| Crystal | Symmetry | Method | Result |
|---|---|---|---|
| La2NiAg | R3m | mBEEF | density of states within about 0.2 eV of the Fermi energy 0.827 states/eV per atom; average band velocity magnitude at EF 2.935 10⁵ m/s |
| In₂Ga₃NAs₄ | R3m | PET-MAD-S 1.6 (machine-learned potential) | bulk modulus 69 GPa |